Calculated properties

With r²SCAN, we obtain for Si(110) covered by GdSi<sub>2</sub>, with interfacial Ge an interfacial energy σ of 0.73 J/m². With r²SCAN, we obtain for NbRh on GaN(0001) an interfacial energy σ of 0.52 J/m².